Crystal; Symmetry; Functional; Largest Pockels coefficient [pm/V]; Largest n3r [pm/V]; Largest n3r over the permittivity along the field [pm/V]
KYSiS4; P2_1, #4; r2SCAN; 2.34; 21.9; 2.04
Ta2O5; Cm, #8; r2SCAN; 2.76; 25.9; 1.15
Zn2SiS4; I-42m, #121; r2SCAN; 2.87; 33.3; 4.15
Hf3GeO8; I-42m, #121; r2SCAN; 1.61; 15.3; 0.74
Ca2TiO(PO4)2; Cc, #9; r2SCAN; 34.9; 248; 6.96
chalcopyrite CuGaS2; -; r2SCAN; 2.14; 43.4; 4.47
orthorhombic CaBi2Ta2O9; -; r2SCAN; 15.2; 181; 3.24
BiGeF7; P2_1, #4; r2SCAN; 2.35; 9.47; 0.84
Tl4GeS4; Cc, #9; r²SCAN and r²SCAN+rVV10; 12.6; 268; 7.97
CaO2; Pna2_1, #33; r2SCAN; 2.74; 17.0; 1.81
Ca2SnGeN4; Pmn2_1, #31; r2SCAN; 0.83; 11.3; 0.93
AgCuAl2Te4; I-42m, #121; r²SCAN and r²SCAN+rVV10; 2.70; 63.1; 6.39